Calculated properties

PdSc6Se3S2 (C2/m)
functional: r2SCAN meta-GGA
ρ × λ (worst axis): 39.5 ×10⁻¹⁶ Ω m²

Cu2Si (Cm)
functional: r2SCAN meta-GGA
ρ × λ (worst axis): 13.4 ×10⁻¹⁶ Ω m²

Cs2In2Br5 (Ima2)
functional: r2SCAN+rVV10
ρ × λ (worst axis): 368 ×10⁻¹⁶ Ω m²

Cu2SeCl2 (C2/c)
functional: r2SCAN meta-GGA
ρ × λ (worst axis): 64.1 ×10⁻¹⁶ Ω m²

Mg2PdAu2 (C2/m)
functional: r2SCAN meta-GGA
ρ × λ (worst axis): 17.1 ×10⁻¹⁶ Ω m²

Pd14AuSn (Amm2)
functional: r2SCAN meta-GGA
ρ × λ (worst axis): 17.9 ×10⁻¹⁶ Ω m²
charge-current spin polarization P_j: 14 %

Nd2Ni12As7 (P-6)
functional: r2SCAN meta-GGA
ρ × λ (worst axis): 54.1 ×10⁻¹⁶ Ω m²

Ni4CuSi (C2/m)
functional: r2SCAN meta-GGA
ρ × λ (worst axis): 10.1 ×10⁻¹⁶ Ω m²

Sr2AuZn (Amm2)
functional: r2SCAN meta-GGA
ρ × λ (worst axis): 31.1 ×10⁻¹⁶ Ω m²

TaNb12Ir3 (Pmmm)
functional: r2SCAN meta-GGA
ρ × λ (worst axis): 24.5 ×10⁻¹⁶ Ω m²

Ba2Pt5Ge4 (Cmce)
functional: r2SCAN meta-GGA
ρ × λ (worst axis): 39.3 ×10⁻¹⁶ Ω m²

Pt2CuIn (P4/mmm)
functional: r2SCAN meta-GGA
ρ × λ (worst axis): 19.2 ×10⁻¹⁶ Ω m²

Sc4CuZnAl2 (R-3m)
functional: r2SCAN meta-GGA
ρ × λ (worst axis): 17.5 ×10⁻¹⁶ Ω m²

PtAg6Au5 (C2/m)
functional: r2SCAN meta-GGA
ρ × λ (worst axis): 13.0 ×10⁻¹⁶ Ω m²

V5Fe6Ni (Immm)
functional: r2SCAN meta-GGA
ρ × λ (worst axis): 18.0 ×10⁻¹⁶ Ω m²
charge-current spin polarization P_j: 32 %

Ti3CrAl2 (Cmmm)
functional: r2SCAN meta-GGA
ρ × λ (worst axis): 58.1 ×10⁻¹⁶ Ω m²

Sc3Co2RuSn3 (P-62m)
functional: r2SCAN meta-GGA
ρ × λ (worst axis): 44.9 ×10⁻¹⁶ Ω m²

TiCoRuZn (P4mm)
functional: r2SCAN meta-GGA
ρ × λ (worst axis): 57.4 ×10⁻¹⁶ Ω m²

Zr4TiRh5 (P4/mmm)
functional: r2SCAN meta-GGA
ρ × λ (worst axis): 10.5 ×10⁻¹⁶ Ω m²

NpPuN3 (C2/m)
functional: r2SCAN meta-GGA
ρ × λ (worst axis): 102 ×10⁻¹⁶ Ω m²
charge-current spin polarization P_j: 100 %

Ba2Ni (P63mc)
functional: r2SCAN+rVV10
ρ × λ (worst axis): 42.8 ×10⁻¹⁶ Ω m²

Ca2PdIn6 (P-3m1)
functional: r2SCAN meta-GGA
ρ × λ (worst axis): 15.7 ×10⁻¹⁶ Ω m²

BaSr5Mg6 (Cmmm)
functional: r2SCAN meta-GGA
ρ × λ (worst axis): 22.7 ×10⁻¹⁶ Ω m²

Sc3Cu8In (P3m1)
functional: r2SCAN meta-GGA
ρ × λ (worst axis): 21.5 ×10⁻¹⁶ Ω m²

WCo5Pt6 (Cmmm)
functional: r2SCAN meta-GGA
ρ × λ (worst axis): 15.9 ×10⁻¹⁶ Ω m²
charge-current spin polarization P_j: 21 %

MnFe2B4 (Immm)
functional: r2SCAN meta-GGA
ρ × λ (worst axis): 34.1 ×10⁻¹⁶ Ω m²

NpCo2Ge2 (I4/mmm)
functional: r2SCAN meta-GGA
ρ × λ (worst axis): 20.8 ×10⁻¹⁶ Ω m²

Pd8Al2Sb (Imm2)
functional: r2SCAN meta-GGA
ρ × λ (worst axis): 14.6 ×10⁻¹⁶ Ω m²

Mg4Ni3Sn8 (P-4m2)
functional: r2SCAN meta-GGA
ρ × λ (worst axis): 26.3 ×10⁻¹⁶ Ω m²

WCr5Ir6 (P2/m)
functional: r2SCAN meta-GGA
ρ × λ (worst axis): 14.1 ×10⁻¹⁶ Ω m²

PdAu4Zn5 (P4/mmm)
functional: r2SCAN meta-GGA
ρ × λ (worst axis): 10.8 ×10⁻¹⁶ Ω m²

Mg4Pd2Cu (R-3m)
functional: r2SCAN meta-GGA
ρ × λ (worst axis): 11.7 ×10⁻¹⁶ Ω m²